Computed values

With HSE06 hybrid DFT, we obtain for monoclinic SnZn4GeO8 [C2/m] a theoretical largest energy gap near the Fermi level of 2.969 eV and a theoretical electronic gap between occupied and empty levels of 2.969 eV.
With evGW0@r²SCAN, we obtain for a neutral oxygen interstitial in monoclinic Hf2Se3Te [Pm] (calculated in a cell of 24 atoms) a theoretical largest energy gap near the Fermi level of 1.181 eV and a theoretical electronic gap between occupied and empty levels of 1.181 eV.